According to HSE06 on r2SCAN geometries, an O atom (bonded to 2 Ga and 1 Zn; 3.41 Å from the defect) at an O vacancy (charge +2; the missing O was bonded to 1 In, 1 Ga and 2 Zn; nearest metals Ga at 2.3 Å, Zn at 2.3 Å, Zn at 2.5 Å, In at 2.6 Å and Zn at 3.1 Å) in amorphous In-Ga-Zn oxide (In:Ga:Zn = 3:2:1) (remark: such values missed their lab check; a learned potential made the glass) has a ¹⁷O quadrupole coupling C_Q (eQV_zz/h) of 5.62 MHz.
According to LAK on r2SCAN geometries, an O atom (bonded to 1 In, 2 Ga and 1 Zn at 1.81 to 2.42 Å) in amorphous oxide with a metal composition of In:Ga:Zn = 1:4:1 (quenched, defect-free, sample ID 6) (remark: such values missed their lab check; a learned potential made the glass) has a ¹⁷O quadrupole coupling C_Q (eQV_zz/h) of 3.89 MHz.
At the r2SCAN with semicore states level, an O atom (bonded to 3 In and 1 Ga at 1.97 to 2.32 Å) in amorphous ternary oxide containing indium and gallium in a mole ratio of 3 to 1 (quenched, defect-free, sample ID 6) (remark: such values missed their lab check; a learned potential made the glass) shows a ¹⁷O quadrupole coupling C_Q (eQV_zz/h) of 2.40 MHz.
According to DFT (r2SCAN), an O atom (neighbours In at 2.02 Å (which has 5 O), In at 2.16 Å (5 O), In at 2.24 Å (4 O); 3.88 Å from the defect) at an O vacancy holding one H (charge -1; as H on metal; the missing O was bonded to 3 In and 1 Ga; nearest metals Ga at 1.8 Å, In at 2.2 Å, In at 2.4 Å, In at 2.5 Å and Ga at 3.4 Å) in amorphous oxide with a metal composition of In:Ga:Zn = 2:1:2 (remark: such values missed their lab check; a learned potential made the glass; it may ionize in a larger cell; metals trap two of the electrons, and in HSE06 such forms are almost never as stable as charge +1) has a ¹⁷O quadrupole coupling C_Q (eQV_zz/h) of -2.68 MHz and an EFG tensor asymmetry of 0.75.